DFT results

VW (0 1 0) in No. 65, 11.0 Å film | GGA-PBE | E_vac − EF: 4.77 eV
AuSi3Sr in No. 107 | PBEsol+D3(BJ) | DOS near EF (about ±0.4 eV): 0.270 states/eV per atom
barium zirconate in No. 123, Cl_O (site 1 of 2), under +1.5% of biaxial strain in the (001) plane, 16.7% Cl | GGA-PBE | lattice constant a: 4.300 angstrom | average bond length at the dopant site (2 nearest neighbors): 2.410 angstrom
O8Si2SnZr in No. 71 | RPBE | formation energy: -2.12 eV atom⁻¹